Computed values

CrTiCN (space group R3m), -2% biaxial strain in the (0001) plane | optB88-vdW (remark: doubtful) | net magnetization: 0.32 μB per atom
MoFe intermetallic (space group #166) | GGA-PBE (remark: not the ground state) | net magnetization: 0.68 μB per atom
titanium niobium nitride (TiNbN₂) (space group #187) | optB88-vdW | net magnetization: 0.17 μB per atom
gold manganese titanium oxide (AuMn₂TiO₄) (space group #47) | GGA-PBE | net magnetization: 1.17 μB per atom
LuCrAsS (space group #129) | HSE03 | net magnetization: 0.00 μB per atom
CoRuCuAl intermetallic (space group #119) | GGA-PBEsol | net magnetization: 0.42 μB per atom
CaCr₂P₂O₁₀ (space group #70) | r2SCAN meta-GGA | net magnetization: 0.27 μB per atom
ZnMn intermetallic (space group #221) | r2SCAN meta-GGA | net magnetization: 1.91 μB per atom
rubidium yttrium chromium oxide (RbYCr₂O₆) (space group #123), uniaxial strain ∥ [100]: -2.4% | RPBE | net magnetization: 0.40 μB per atom
Ba₂VSbO₆ (space group #123) | DFT-LDA | net magnetization: 0.13 μB per atom
Ni₇Pt intermetallic (space group #225) | WC | net magnetization: 0.61 μB per atom
CrScF5 (space group Immm) | RPBE | net magnetization: 0.57 μB per atom
Ni₃Fe intermetallic (space group #139), ε = +1.5% along [110], all other strain components zero | GGA-PBE | net magnetization: 1.15 μB per atom [experiment: unstrained Ni3Fe (Cu3Au type, Pm-3m): saturation moment per atom 1.2 μB (0 K, ordered state)]
Heusler Co₂MnGa, uniaxial strain ∥ [110]: +1.5% | AM05 | net magnetization: 1.03 μB per atom [experiment: unstrained Co2MnGa (cubic Heusler, Fm-3m): saturation moment per atom 1.01 μB]
α-MnAs (space group P63/mmc) | rVV10 | net magnetization: 1.37 μB per atom [experiment: saturation moment per atom 1.7 μB (NiAs type, 0 K)]
tungsten chromium ruthenium boride (WCrRuB₂) (space group #58) | GGA-PBE | net magnetization: 0.09 μB per atom
MnFe₂Ni₃ intermetallic (space group #12) | GGA-PBEsol | net magnetization: 1.28 μB per atom
potassium iron telluride (KFeTe₂) (space group #15), ε_biax = +3% in the (010) plane | HSE06 hybrid DFT | net magnetization: 0.00 μB per atom
Y₂Mn₂N₃Cl₃ (space group #187) | r2SCAN meta-GGA | net magnetization: 0.73 μB per atom
BiFeO₃ (bismuth ferrite) (space group #161) | rSCAN (remark: not the ground state) | net magnetization: 0.93 μB per atom [experiment: BiFeO3 (perovskite): saturation moment per atom 0.01 μB (in a saturating field, 5 K, weak ferromagnetism of canted antiferromagnet, epitaxial film, SQUID magnetometry)]
BiMnVO6 (space group P42nm) | PBE+U | net magnetization: 0.43 μB per atom
Na2Cr3BiO8 (space group R-3m) | r2SCAN meta-GGA | net magnetization: 0.00 μB per atom
molybdenum titanium telluride (MoTiTe₄) (space group #123), ε_biax = +0.75% in the (001) plane | WC | net magnetization: 0.40 μB per atom
Cs₂RuCl₆ (cesium hexachlororuthenate(IV)) (space group #225), uniaxial strain ∥ [001]: +1.5% | GGA-PBEsol | net magnetization: 0.22 μB per atom
Bh CoPt | DFT-LDA | net magnetization: 1.09 μB per atom [experiment: CoPt (tetragonal, P4/mmm): saturation moment per atom 1.18 μB]
L12 Fe₃Ga (space group #221), uniaxial strain ∥ [001]: -0.8% | GGA-PBE | net magnetization: 1.75 μB per atom
TaCo2Sn (space group Fm-3m) | GGA-PBEsol | net magnetization: 0.36 μB per atom
2H-barium manganite (space group #194), FM spin arrangement | GGA-PBEsol | net magnetization: 0.60 μB per atom
hafnium chromium nitride (HfCrN) (space group #65) | r2SCAN meta-GGA | net magnetization: 0.56 μB per atom
Na₂Ti₂Sb₂O (space group #139), ε_biax = -2.4% in the (001) plane | GGA-PBE | net magnetization: 0.04 μB per atom
CdMnSeTe (space group #160), uniaxial strain ∥ [0001]: +1% | GGA-PBEsol (remark: not the ground state) | net magnetization: 1.25 μB per atom
MnFeNi6 (space group P4/mmm) | revTPSS | net magnetization: 1.27 μB per atom